First-principles data

r²SCAN predicts that tetragonal Sc2MnNiAu8 [#139] has a density of 14.22 g/cm³, a mean distance to the nearest neighbour of 2.793 Å, a lattice constant a of 4.909 Å, a lattice constant c of 17.25 Å and a mean distance from the Ni site to its 10 nearest neighbours of 2.807 Å. PET-MAD-S 1.6 (machine-learned potential) gives rhombohedral B3AlP2As2 [#160] a lowest optical phonon at the zone centre (negative if imaginary) of 79.52 cm⁻¹. WC predicts that α-AgGaO2 [R-3m] (+4.5% shear strain between [1-100] and [11-20]) has an energy relative to the unstrained cell of 5.855 meV/atom and a shear stress of 3.427 GPa. SCAN gives orthorhombic NbRuPdCu [#47] a calculated band gap of 0.00 eV. HISS gives tetragonal YScIn [#129] a calculated band gap of 0.00 eV. r²SCAN+rVV10 predicts that rhombohedral CaTlSeCl [#160] has an energy of formation of -1.78 eV/atom. r²SCAN predicts that tetragonal Ta2HfW5 [#115] has a density of states within about 0.2 eV of the Fermi level of 0.713 states/eV per atom. PET-OMat-S (machine-learned potential) gives InAl2NP2 [Imm2] (+3% biaxial strain in the (001) plane) a volume of 19.1 Å³/atom. RPA@r²SCAN predicts that PdPt [R-3m] (remark: doubtful: it includes the strain energy of another functional's geometry) has an energy of formation of 0.02 eV/atom. HSE06 predicts that orthorhombic Rb2AuBr [#63] (remark: without LO-TO splitting) has a top optical phonon of 104 cm-1. PBEsol gives tetragonal Rb2CsNbO4 [#121] a lowest optical phonon at the zone centre (negative if imaginary) of 49.95 cm⁻¹, a mean electronic relative permittivity of 2.772, a long-wavelength refractive index (mean over directions) of 1.665 and a birefringence (extraordinary less ordinary index) of -0.036. r²SCAN predicts that AlB2-type ZrB2 has a resistivity times mean free path, ρλ (along c) of 24.41 10⁻¹⁶ Ω m². PET-OMat-S (machine-learned potential) predicts that trigonal AgAlSe2 [#156] (-1% equibiaxial strain in (0001)) has an energy relative to the unstrained cell of 1.532 meV/atom and a mean in-plane stress, positive in tension of -1.134 GPa. DD-PBE0 predicts that tetragonal Al5PSb4 [#82] (-2.4% equibiaxial strain in (001)) has a calculated band gap of 1.42 eV. SCAN+rVV10 gives In2Te [R-3m] (at 2 GPa) a density of states within about 0.2 eV of the Fermi level of 0.335 states/eV per atom. PBEsol gives orthorhombic Nb2TiMo [#35] (with the lattice vectors of Nb2WMo) a phonon-limited resistivity at 300 K of 34.1 μΩ cm.